Calculated properties

With PET-OMat-S (machine-learned potential), we obtain for UCd (P4/mmm) a V/N of 22.1 Å³/atom.

Calculations on NbTaC2 (P-6m2) (under 5 GPa) with r2SCAN yield a cell parameter a of 3.088 Å, a cell parameter along the c axis of 5.329 Å, a crystal density of 11.24 g/cc and an average distance from each atom to its closest neighbor of 2.224 Å.

With r2SCAN, we obtain for Cs3NaS2 (P-4m2) a V/N of 40.9 Å³/atom.

With LDA, we obtain for Ge6H12N3OP (R3m) (remark: doubtful: it includes the strain energy of another functional's geometry) a formation energy of -0.08 eV atom⁻¹.

Calculations on MnFe2Pt2Co (P4/mmm) with AM05 yield a net magnetization of 1.96 Bohr magnetons per atom.

Calculations on AgZr2 (Cmmm) with mTASK yield a N(E) within ~0.2 eV of E_F of 1.267 states/eV per atom.

With AM05, we obtain for AgCaTeF (P4/nmm) a m_e* of 0.21 m_e.

Calculations on InGa3As2Bi2 (Pmm2) with r2SCAN yield a formation energy of -0.16 eV atom⁻¹.

Calculations on Cu2SrO2 (I41/amd) (uniaxially strained by +2.25% along [110]) with HSEsol yield a computed bandgap of 3.11 eV. Experiment gives unstrained Cu2SrO2 (tetragonal, I41/amd) a band gap of 3.3 eV (direct).

Calculations on RuCaSr2O6 (I4/m) (under biaxial strain of -2.4% in the (001) plane) with r2SCAN+SOC yield a net magnetization of 0.20 Bohr magnetons per atom.

With PET-OMat-S (machine-learned potential), we obtain for Al4Co4TaTi3 (Pmm2) (biaxially strained by +1% in the (001) plane, cell otherwise fixed) an energy relative to the unstrained structure of 2.584 meV atom⁻¹ and a mean in-plane normal stress in the tension-positive convention of 2.930 GPa.

Calculations on Ti3S5Se (R3) with r2SCAN+rVV10 yield a V/N of 19.8 Å³/atom.